RPBE on r²SCAN geometries run on Ta on Cu's site in amorphous Cu50Ta50, mean over sites (remark: not checked against measurements; a learned potential made the glass; only 1 site gave a value; sites were chosen for an easy hop of the host's atom) finished: solute–vacancy binding energy for an adjacent Cu vacancy (positive = attraction) = -0.16 eV